Simulation summary

N1 W1(11-20) surface [P6_3mc], 8.7 Å thin film by DFT (PBEsol) -> DOS near EF (about ±0.2 eV) 0.574 states/eV per atom
Co1 Cu1 Si2, (010)-oriented film, ~12 Å thick, indexed on the ordered crystal's axes, outermost Cu replaced by Pd by DFT (PBE) -> DOS near EF (about ±0.2 eV) 0.419 states/eV per atom
FeCoNi, (010) film, about 9 Å thick (on the ordered crystal's own axes) by r2SCAN meta-GGA -> DOS near EF (about ±0.2 eV) 0.890 states/eV per atom, spin polarisation of the electronic states near the Fermi level -71.14 %, highest spin magnetic moment among all atomic sites 3.062 Bohr magnetons
fluorite-type CoSi2(110) surface [Fm-3m], 7.5 Å thin film by DFT-LDA -> DOS near EF (about ±0.2 eV) 0.637 states/eV per atom
Mo1 Ru1(11-20) surface [P-6m2], 6.8 Å thin film by r2SCAN meta-GGA -> DOS near EF (about ±0.2 eV) 1.124 states/eV per atom
B2 Co1 Fe3(110) surface [Fmm2], 7.0 Å thin film by DFT-LDA -> DOS near EF (about ±0.2 eV) 0.866 states/eV per atom, spin polarisation of the electronic states near the Fermi level -22.18 %, highest spin magnetic moment among all atomic sites 2.288 Bohr magnetons
C1 Si3(11-20) surface [R3m], 10.2 Å thin film by r2SCAN meta-GGA -> DOS near EF (about ±0.2 eV) 0.210 states/eV per atom
Fe2 Mn1(0001) surface [P-3m1], 4.8 Å thin film by DFT (PBE) -> DOS near EF (about ±0.2 eV) 0.976 states/eV per atom, spin polarisation of the electronic states near the Fermi level -16.79 %, highest spin magnetic moment among all atomic sites 2.783 Bohr magnetons
Cu2 Mg1 O3(100) surface [Pmmn], 4.1 Å thin film by PW91 -> DOS near EF (about ±0.2 eV) 0.442 states/eV per atom, spin polarisation of the electronic states near the Fermi level 14.06 %, highest spin magnetic moment among all atomic sites 0.389 Bohr magnetons
Ni3 Pt1, (111)-oriented film, thickness t ≈ 8 Å by DFT (PBEsol) -> DOS near EF (about ±0.2 eV) 1.716 states/eV per atom, spin polarisation of the electronic states near the Fermi level -75.42 %, highest spin magnetic moment among all atomic sites 0.812 Bohr magnetons
Cu1 In4(110) surface [Ccce], 10.9 Å thin film by DFT-LDA -> DOS near EF (about ±0.2 eV) 0.384 states/eV per atom
Hf2 S1 [P6_3/mmc] by revPBE -> DOS near EF (about ±0.2 eV) 0.434 states/eV per atom
C2 Hf1 Nb1 [R-3m] by DFT (PBEsol) -> DOS near EF (about ±0.2 eV) 0.309 states/eV per atom, Fermi-surface average of vF 6.490 10⁵ m/s
Hf1 N2 V1 [P-6m2] by r2SCAN meta-GGA -> DOS near EF (about ±0.2 eV) 0.623 states/eV per atom, Fermi-surface average of vF 3.814 10⁵ m/s
Ge2 Mo1 Si2 W1(100) surface [C2/m], 16.0 Å thin film by WC -> DOS near EF (about ±0.2 eV) 0.430 states/eV per atom
WMoSi4 [C2/m] by DFT (PBE) -> DOS near EF (about ±0.2 eV) 0.088 states/eV per atom, VRH shear modulus G 184.6 GPa, Hill-averaged Young's modulus 429.2 GPa
Ag, (0001)-oriented film, approx. thickness 12 Å, Cu instead of the outermost Ag by DFT (PBEsol) -> DOS near EF (about ±0.2 eV) 0.334 states/eV per atom
Nb1 S2 Se2 W1 [Cm] by PBE+D3(BJ) -> DOS near EF (about ±0.2 eV) 0.486 states/eV per atom
In1 Pd3, (100)-oriented film, t_film ≈ 8 Å, surface ∥ parent {110}_tet by DFT (PBE) -> DOS near EF (about ±0.2 eV) 0.508 states/eV per atom
beta-MgPd3 [Pm-3m], (111) surface, 4.5 Å film by DFT (PBEsol) -> DOS near EF (about ±0.2 eV) 0.967 states/eV per atom
Bi1 O2 Y2(100) surface [I4/mmm], 3.9 Å thin film by r2SCAN meta-GGA (remark: doubtful) -> DOS near EF (about ±0.2 eV) 0.379 states/eV per atom
O4 Ti1 W1(010) surface [Cmmm], 10.4 Å thin film by vdW-DF-C09 -> DOS near EF (about ±0.2 eV) 0.667 states/eV per atom
SrN2 [I4/mmm] by DFT (PBE) -> DOS near EF (about ±0.2 eV) 0.523 states/eV per atom, Fermi-surface average of vF 4.997 10⁵ m/s
Co3 Ir2 [Immm] by BLYP -> DOS near EF (about ±0.2 eV) 1.302 states/eV per atom, spin polarisation of the electronic states near the Fermi level -27.19 %, highest spin magnetic moment among all atomic sites 1.613 Bohr magnetons
Ni1 Pd1, (110)-oriented film, parent-cubic {100} orientation, thickness of about 8 Å, with replacement of the outermost nickel by cobalt by r2SCAN meta-GGA -> DOS near EF (about ±0.2 eV) 1.125 states/eV per atom, spin polarisation of the electronic states near the Fermi level -73.76 %, highest spin magnetic moment among all atomic sites 2.293 Bohr magnetons
Fe1 Mn1 Ni2(110) surface [Pmmm], 4.2 Å thin film by DFT (PBE) -> DOS near EF (about ±0.2 eV) 0.903 states/eV per atom, spin polarisation of the electronic states near the Fermi level -61.89 %, highest spin magnetic moment among all atomic sites 3.751 Bohr magnetons
L12 YIn3 by r2SCAN meta-GGA -> DOS near EF (about ±0.2 eV) 0.442 states/eV per atom
Ge5 Sn1 [P3m1] by DFT (PBEsol) (remark: doubtful) -> DOS near EF (about ±0.2 eV) 0.054 states/eV per atom
ferrite (Fe), (110) surface, 12.0 Å thin film by DFT (PBEsol) -> DOS near EF (about ±0.2 eV) 1.085 states/eV per atom, spin polarisation of the electronic states near the Fermi level 20.11 %, highest spin magnetic moment among all atomic sites 2.551 Bohr magnetons
dhcp Al [P63/mmc], (0001) surface, 11.8 Å film by DFT-LDA -> DOS near EF (about ±0.2 eV) 0.480 states/eV per atom
Cu1 Li1 Pb1(11-20) surface [P6_3/mmc], 4.7 Å thin film by DFT (PBE) -> DOS near EF (about ±0.2 eV) 0.561 states/eV per atom
C8 Rb1(10-10) surface [P6/mmm], 8.6 Å thin film by DFT-LDA -> DOS near EF (about ±0.2 eV) 0.578 states/eV per atom